RbLi₂H₃ in Immm by HSE06 -> theoretical E_gap 3.8 eV
AlLa₂Y in I4̄m2 by r2SCAN -> wavenumber of the lowest-lying optical phonon at the Brillouin zone centre (negative if imaginary) -43.00 cm⁻¹
NbHfCN in R3m by r2SCAN (remark: without LO-TO splitting) -> ω_max(Γ) 646 cm⁻¹
Ti2CoIr3 in R-3m by HSE06 -> density of states N(E) averaged over approximately EF ± 0.2 eV 0.959 states/eV per atom